{"compound": "monoclinic HfO2", "space_group": "P21/c", "system": "Re on Hf's site, charge +3", "method": "DFT (r2SCAN)", "remark": "such values missed their lab check, which had only other elements; the frozen core may make Hf's shifts 10 to 20% too large", "Hf 4f initial-state CLS (binding-energy scale, perfect-crystal reference) of one atom at a distance of 3.4 Å from the defect centre [eV]": 0.75, "initial-state chemical shift of the hafnium 4f binding energy with respect to the defect-free host, averaged over 2 atoms 3.5 Å from the defect centre (3rd of 3 environments at that distance in descending order of value) [eV]": 0.52, "Hf 4f BE shift vs. defect-free bulk in the initial-state approximation (single atom 3.5 Å from the defect centre, 2nd highest in value of 3 environments at this distance) [eV]": 0.58, "hafnium 4f initial-state chemical shift in binding energy, referenced to the perfect host and averaged over the 2 atoms in the highest-valued of 3 distinct sets located 3.5 Å from the centre of the defect [eV]": 0.68, "Hf 4f initial-state CLS (binding-energy scale, perfect-crystal reference) of one atom at a distance of 3.6 Å from the defect centre [eV]": 0.58, "Hf 4f initial-state CLS (binding-energy scale, perfect-crystal reference) of one atom at a distance of 4.0 Å from the defect centre [eV]": 0.77}